DFT results

* trigonal intermetallic Co7Cu3 (space group No. 156), point defect Ni_Co (site 7 of 7), 14.3% Ni: DFT-HSE06 (remark: doubtful: the cell isn't fully relaxed) density of states within about 0.4 eV of the Fermi level 0.377 states/eV per atom, spin polarisation near the Fermi level -39.31 %, net spin moment of the cell 12.36 μB, largest spin moment on one atom 2.130 μB
* CaYNi2As2 (space group P-3m1): vdW-DF3-opt1 density of states within about 0.4 eV of the Fermi level 0.600 states/eV per atom
* CuAuSn (space group F-43m), neutral Au-on-Cu antisite, 24-atom cell: DFT-HSE06 density of states within about 0.4 eV of the Fermi level 0.290 states/eV per atom
* L12 TiRh3, point defect Sc_Ti, 1 in 8: DFT-r2SCAN density of states within about 0.4 eV of the Fermi level 0.851 states/eV per atom
* Zr4InN2 (space group Cmcm): r2SCAN+D3(BJ)-ATM density of states within about 0.4 eV of the Fermi level 0.366 states/eV per atom
* tetragonal intermetallic GdRu4Sn6 (space group No. 121): MS-B86bl density of states within about 0.4 eV of the Fermi level 0.576 states/eV per atom, spin polarisation near the Fermi level -1.18 %, largest spin moment on one atom 6.868 μB
* Sc2Pd2Sn (space group P4/mbm): DFT-r2SCAN density of states within about 0.4 eV of the Fermi level 0.486 states/eV per atom
* trigonal Ge2Si5C (space group No. 156): DFT-PBEsol density of states within about 0.4 eV of the Fermi level 0.101 states/eV per atom
* rhombohedral Ti5Al2C2N (space group No. 166): vdW-DF-cx density of states within about 0.4 eV of the Fermi level 0.391 states/eV per atom
* monoclinic intermetallic Sc3Pt2Zn9 (space group No. 12): BEEF-vdW density of states within about 0.4 eV of the Fermi level 0.504 states/eV per atom
* orthorhombic Au14CuGe (gold copper germanide) (space group No. 38), neutral point defect Cu_Au (site 2 of 7), 32-atom cell: DFT-PBEsol density of states within about 0.4 eV of the Fermi level 0.326 states/eV per atom
* A15 Mo3Al (space group Pm-3n), Li substituting for Mo, 1 in 24: DFT-HSE06 density of states within about 0.4 eV of the Fermi level 0.387 states/eV per atom
* rhombohedral intermetallic La2Ir3Ga (space group No. 166), point defect Pt_Ir, 1 in 12: DFT-r2SCAN density of states within about 0.4 eV of the Fermi level 0.516 states/eV per atom
* CaPtAl2 (space group R3m): vdW-DF-cx density of states within about 0.4 eV of the Fermi level 0.409 states/eV per atom
* triclinic La2Co2BC3 (space group No. 1): HLE17 (remark: doubtful: the average over energy may be far from the value at the Fermi level itself, and can even change the other way) density of states within about 0.4 eV of the Fermi level 0.597 states/eV per atom
* trigonal intermetallic La3Pt2NiIn3 (space group No. 157), neutral point defect V_In, 27-atom cell: HISS (remark: doubtful: the average over energy may be far from the value at the Fermi level itself, and can even change the other way) density of states within about 0.4 eV of the Fermi level 0.529 states/eV per atom
* tetragonal Hf2Ge (hafnium germanide) (space group No. 140), point defect Pd_Hf, 1 in 16: r2SCAN+rVV10 density of states within about 0.4 eV of the Fermi level 0.511 states/eV per atom
* orthorhombic intermetallic Cu3AgIn3Sn (space group No. 25): optB88-vdW (remark: doubtful) density of states within about 0.4 eV of the Fermi level 0.299 states/eV per atom
* tetragonal intermetallic Pd2Au (space group No. 139), neutral point defect V_Pd, 27-atom cell: DFT-HSE06 density of states within about 0.4 eV of the Fermi level 0.747 states/eV per atom
* monoclinic intermetallic Ti5Ta5W2 (space group No. 12), point defect Nb_Ta (site 1 of 3), 1 in 15: vdW-DF3-opt2 density of states within about 0.4 eV of the Fermi level 1.375 states/eV per atom
* orthorhombic MgCuSb (magnesium copper antimonide) (space group No. 62), point defect Sn_Sb, 1 in 16: r2SCAN+D3(BJ)-ATM+SOC density of states within about 0.4 eV of the Fermi level 0.134 states/eV per atom
* rhombohedral intermetallic Sc4PdCu2Ga (space group No. 166), neutral point defect Cu_Pd, 32-atom cell: HISS density of states within about 0.4 eV of the Fermi level 0.499 states/eV per atom
* MgLaPd (space group P-62m), neutral La-on-Mg antisite, 27-atom cell: TM density of states within about 0.4 eV of the Fermi level 0.778 states/eV per atom
* Y3AlC3 (space group Pmma): DFT-PBEsol density of states within about 0.4 eV of the Fermi level 0.313 states/eV per atom